Computed values

According to HSE06 on r²SCAN geometries, a Ga atom (neighbours O at 1.82, 1.82 and 1.86 Å; nearest metal In at 2.82 Å; 1.54 Å from the defect) at an O vacancy (charge +1; the missing O was bonded to 1 In and 2 Ga; nearest metals Ga at 1.5 Å, Ga at 2.1 Å, In at 2.2 Å, Ga at 3.4 Å and Ga at 3.4 Å) in indium gallium oxide (amorphous, 1 In per 2 Ga) (remark: not checked against measurements; a learned potential made the glass; this method's Ga and In couplings were 30 to 70% too small in two measured radicals; the isotropic part lacks core polarization; this form is never the stable one in HSE06) has an isotropic hyperfine coupling a_iso of gallium-69 of 799 MHz, a smallest-magnitude ⁶⁹Ga A-tensor principal value of 735 MHz, a principal ⁶⁹Ga hyperfine coupling constant of intermediate magnitude of 740 MHz and a largest-magnitude principal component of the gallium-69 hyperfine interaction of 923 MHz.